1. MgMnSe2 (P-4m2), (100) face, top layer MgSe, then MnSe, from the bulk band edges: r2SCAN+rVV10 E_vac − E_VBM 6.14 eV
2. KBiP2S6 (P21), (100) face, top layer S, then S, from the bulk band edges: DFT-r2SCAN E_vac − E_VBM 6.30 eV
3. anatase titanium dioxide (I41/amd), (100) face, top layer TiO2, then TiO2, from the bulk band edges: DFT-HSE06 E_vac − E_VBM 8.25 eV [measured: TiO2 (anatase, I41/amd): ionisation energy = 7.3 eV (valence band maximum relative to vacuum)]
4. Ca5CuO6 (C2/m), (131) face, top layer Ca5CuO6, then Ca5CuO6, from the bulk band edges: DFT-HSE06 E_vac − E_VBM 4.82 eV
5. Sr2GaNbO6 (I4/m), (100) surface, ending in half a plane of O over half a plane of O and Sr2GaNbO2, from the bulk band edges: DFT-HSE06 E_vac − E_VBM 7.62 eV
6. Sn5Se4 (P21/c), (10-1) face, top layer Se, then Sn and Sn, from the bulk band edges: r2SCAN+rVV10 E_vac − E_VBM 5.18 eV
7. La2ScRhO6 (P21/c), (001) face, top layer half a layer of La2O2, then 2 O, from the bulk band edges: DFT-HSE06 E_vac − E_VBM 3.95 eV
8. Ni(BF4)F (C2/c), (010) face, top layer 2 F, then B, from the bulk band edges: DFT-HSE06 E_vac − E_VBM 9.75 eV
9. rutile-type palladium(II) fluoride, (102) face, top layer F, then Pd, from the bulk band edges: DFT-HSE06 E_vac − E_VBM 7.98 eV
10. C3H4KN7O (P21), (10-1) surface, ending in half a plane of H over CN2, from the bulk band edges: r2SCAN+rVV10 E_vac − E_VBM 6.37 eV
11. Ca3Ga2As4 (Pnnm), (100) face, top layer half a layer of Ca, then Ga, from the bulk band edges: DFT-r2SCAN E_vac − E_VBM 3.57 eV
12. C22H34Co2N2O20 (P-1), (100) face, top layer O (out of CO), then half a layer of H, O, CO, half a layer of H, H, C (out of CO) and C, from the bulk band edges: DFT-HSE06 E_vac − E_VBM 7.30 eV
13. rock-salt CsF (Fm-3m), (210) surface, ending in CsF over CsF, from the bulk band edges: DFT-r2SCAN E_vac − E_VBM 5.77 eV
14. TaNbO4 (C2/m), (100) face, top layer O, then Nb, from the bulk band edges: DFT-HSE06 E_vac − E_VBM 4.54 eV
15. CuSi2P3 (Cc), (110) face, top layer P, then Si and P, from the bulk band edges: DFT-HSE06 E_vac − E_VBM 5.70 eV
16. KCdZn2(BO3)2F (P-31c), (10-10) surface, ending in Zn2F (out of Zn2B2O2F) over 2 O, B2O2 (out of Zn2B2O2F) and 2 O, from the bulk band edges: DFT-HSE06 E_vac − E_VBM 7.20 eV